First-principles data

We ran r2SCAN+U on CuK2Cl4 in P42/mnm and found that its largest altermagnetic band splitting is 0.09 eV, its mean altermagnetic spin-splitting energy ⟨ΔE⟩ is 0.020 eV and its stabilization energy of the best altermagnetic state over the best non-altermagnetic state is 2.1 meV per magnetic atom.
We ran r2SCAN+U on SnNi2O4 in Cmmm and found that its largest altermagnetic band splitting is 0.47 eV, its mean altermagnetic spin-splitting energy ⟨ΔE⟩ is 0.078 eV and its stabilization energy of the best altermagnetic state over the best non-altermagnetic state is 1.2 meV per magnetic atom.
When VCo2O5 in C2/c is calculated with r2SCAN+U, the largest altermagnetic band splitting is 0.34 eV, the mean altermagnetic spin-splitting energy ⟨ΔE⟩ is 0.070 eV and the stabilization energy of the best altermagnetic state over the best non-altermagnetic state is 2.0 meV per magnetic atom.
When B8 manganese(II) oxide is calculated with r2SCAN+U, the largest altermagnetic band splitting is 0.76 eV, the mean altermagnetic spin-splitting energy ⟨ΔE⟩ is 0.100 eV and the stabilization energy of the best altermagnetic state over the best non-altermagnetic state is 2.4 meV per magnetic atom.
We ran r²SCAN on FeCrS3 in R3c and found that its largest altermagnetic band splitting is 0.24 eV, its mean altermagnetic spin-splitting energy ⟨ΔE⟩ is 0.041 eV and its stabilization energy of the best altermagnetic state over the best non-altermagnetic state is 69.7 meV per magnetic atom.
We ran r2SCAN+U on Y2CuO4 in Cmce and found that its largest altermagnetic band splitting is 0.14 eV, its mean altermagnetic spin-splitting energy ⟨ΔE⟩ is 0.013 eV and its stabilization energy of the best altermagnetic state over the best non-altermagnetic state is 0.0 meV per magnetic atom.
When Sc5Gd3O12 in Ia-3d is calculated with r²SCAN, the largest altermagnetic band splitting is 0.06 eV, the mean altermagnetic spin-splitting energy ⟨ΔE⟩ is 0.007 eV and the stabilization energy of the best altermagnetic state over the best non-altermagnetic state is 0.0 meV per magnetic atom.
We ran r2SCAN+U on V2SiO4 in Pnma and found that its largest altermagnetic band splitting is 0.03 eV, its mean altermagnetic spin-splitting energy ⟨ΔE⟩ is 0.003 eV and its stabilization energy of the best altermagnetic state over the best non-altermagnetic state is 0.1 meV per magnetic atom.